Simulation summary

compound	functional	remark	result
amorphous Si95Ti5 oxynitride with 30% N	a learned potential	-	density 2.586 g cm⁻³; number density of atoms 76.369 atoms/nm³; mean cationic coordination number 4.019
a-SiO2-B2O3-BaO-TiO2 (molar ratio 70.1:14.9:8:6.9)	r2SCAN+rVV10	a learned potential made the glass	density 2.502 g cm⁻³; Young's modulus E 49.021 GPa; mean cationic coordination number ⟨CN⟩ 3.991; average bond distance 1.734 angstrom; formation energy -2.919 eV atom⁻¹